SiTe2 in No. 199 / r²SCAN+rVV10 / G: 7 GPa / Young modulus: 17 GPa
NaGeO(OH)3 in No. 148 / r²SCAN+rVV10 / G: 21 GPa / Young modulus: 54 GPa
Zr3Ir3SiP2 in No. 189 / PBEsol / G: 91 GPa / Young modulus: 242 GPa
Bi2O2Se in I4/mmm / r²SCAN+rVV10 / G: 33 GPa / Young modulus: 89 GPa; vs expt.: Young's modulus = 59.9 GPa
LiSr3Ca2YMg11N12 in Cm / r²SCAN / G: 81 GPa / Young modulus: 194 GPa
Ag2MnTeO6 in No. 163 / r²SCAN+U / G: 17 GPa / Young modulus: 48 GPa
CaY8MgSi6O26 in No. 143 / r²SCAN / G: 53 GPa / Young modulus: 140 GPa
Ba23GeSb8(BO3)8 in No. 156 / r²SCAN / G: 25 GPa / Young modulus: 62 GPa
Ca3Sc8In3Se8S8 in No. 166 / r²SCAN+rVV10 / G: 34 GPa / Young modulus: 84 GPa
stannite Cu2HgGeS4 in I-42m / r²SCAN / G: 29 GPa / Young modulus: 77 GPa
Li2B5C2N3 in No. 20 / r²SCAN / G: 94 GPa / Young modulus: 226 GPa
Bi3SnTa3WO16 in No. 2 / r²SCAN / G: 49 GPa / Young modulus: 127 GPa
RbSr2NF2 in No. 164 / r²SCAN+rVV10 / G: 31 GPa / Young modulus: 77 GPa
CaPd2Zn4 in No. 136 / r²SCAN / G: 28 GPa / Young modulus: 77 GPa
BaCdO2 in No. 154 / r²SCAN / G: 18 GPa / Young modulus: 50 GPa
CsTi2As2O in I4/mcm / r²SCAN / G: 33 GPa / Young modulus: 83 GPa
Co5Pt4Ga3 in No. 12 / r²SCAN / G: 72 GPa / Young modulus: 193 GPa
ordered Sn0.0625Ge0.5625Si0.375 in No. 216 / r²SCAN / G: 58 GPa / Young modulus: 139 GPa
ordered Na0.4Li1.6O in No. 12 / r²SCAN / G: 39 GPa / Young modulus: 97 GPa
scheelite HfGeO4 / r²SCAN / G: 104 GPa / Young modulus: 272 GPa
ordered Zr1.5Ti3.5Si3 in No. 189 / r²SCAN / G: 99 GPa / Young modulus: 240 GPa
Ta2O5 in No. 12 / r²SCAN / G: 67 GPa / Young modulus: 170 GPa; vs expt.: Ta2O5 (amorphous): Young's modulus = 140 GPa (film); Ta2O5 (phase not stated): shear modulus = 58 GPa (effective C44 of textured sputtered film, surface acoustic waves)
Pt8Ge in No. 139 / r²SCAN / G: 48 GPa / Young modulus: 135 GPa
ordered Hf2.25Ti0.75Os2Pd2 in No. 12 / r²SCAN / G: 91 GPa / Young modulus: 238 GPa
AgSb2Se6 in No. 162 / r²SCAN+rVV10 / G: 14 GPa / Young modulus: 39 GPa
BiAsSe3 in C2/m / r²SCAN+D4 / G: 16 GPa / Young modulus: 39 GPa
Rb3GdSc2O6 in No. 193 / r²SCAN / G: 55 GPa / Young modulus: 139 GPa
Li3Nb4O12 in No. 1 / r²SCAN+rVV10 / G: 62 GPa / Young modulus: 154 GPa
NaCo3Se3 in No. 176 / r²SCAN / G: 17 GPa / Young modulus: 44 GPa
wurtzite BeS in P63mc / r²SCAN / G: 69 GPa / Young modulus: 167 GPa
ilmenite NaSbO3 / r²SCAN+rVV10 / G: 44 GPa / Young modulus: 113 GPa
MoTeO6 in P2/c / r²SCAN+U / G: 86 GPa / Young modulus: 190 GPa